DFT results

Calculations on Hf5Te6 (P-3m1) with r2SCAN+rVV10 (remark: the magnetic order is undecided) yield a largest atomic magnetic moment of 0.20 μB, a magnetisation μ$_{0M}$ of 0.05 T, a spin polarization ratio at the Fermi energy (absolute value) of 42 % and a FM stabilisation energy against the most favourable competing order of 0.3 meV per magnetic atom.
With DFT-r2SCAN, we obtain for LiCr$_2$N$_3$ (P$\bar{3}$m1, no. 164) (remark: the magnetic order is undecided) a largest atomic magnetic moment of 1.89 μB, a magnetisation μ$_{0M}$ of 0.00 T, a spin polarization ratio at the Fermi energy (absolute value) of 0.00 % and a FM stabilisation energy against the most favourable competing order of -1 meV per magnetic atom.